| crystal | space group | functional | density of states within about 0.2 eV of the Fermi level [states/eV per atom] | mean Fermi velocity [10⁵ m/s] | energy relative to the zinc blende structure [meV/atom] |
|---|---|---|---|---|---|
| SiGe | P63/mmc | GFN1-xTB (tight binding) | 0.500 | 6.370 | 367.2 |